## C + Ar system (two neutral atoms in free space), lowest electronic state identified
scalar-relativistic r2SCAN results
energy of the next electron configuration found above the lowest (0.1 Å apart): 0.09 eV
energy of the next electron configuration found above the lowest (0.15 Å apart): 0.63 eV
energy of the next electron configuration found above the lowest (0.2 Å apart): 0.69 eV
energy of the next electron configuration found above the lowest (0.6 Å apart): 0.17 eV
energy of the next electron configuration found above the lowest (2.4 Å apart): 0.70 eV

## an isolated pair of neutral Sn and Hf atoms, lowest electronic state found
scalar-relativistic r2SCAN results
energy of the next electron configuration found above the lowest (1.6 Å apart): 0.11 eV
energy of the next electron configuration found above the lowest (1.8 Å apart): 0.48 eV
energy of the next electron configuration found above the lowest (2 Å apart): 0.61 eV
energy of the next electron configuration found above the lowest (2.2 Å apart): 0.37 eV
energy of the next electron configuration found above the lowest (2.4 Å apart): 0.03 eV